First-principles data

## bare CoSi2(111), ending in a Si-Co-Si trilayer, Cl atom (bonded to Zr; one of 2 alike) of intact adsorbed ZrCl4, coverage 0.91 per nm²
PBEsol ΔSCF on r2SCAN+rVV10 geometries results
remark: not checked against measurements; at best metastable, as a reacted form is lower
Cl 2p3/2 binding energy shift relative to Cl bonded to Zr in gas-phase ZrCl4 (work function of the adsorbate-free surface added): -2.64 eV

## N_O in amorphous Ga-Zn oxide (Ga:Zn = 1:2), at an O site originally bonded to Ga at 1.87 Å, Zn at 1.99 Å, Zn at 2.20 Å, Zn at 2.21 Å, Fermi level at the conduction band minimum, against ½N2 and ½O2
HISS results
remark: a learned potential made the glass; not checked against measurements, and a related check on crystals missed; one site in one model
E^f (q = +1): 6.51 eV
E^f (q = -1): 2.98 eV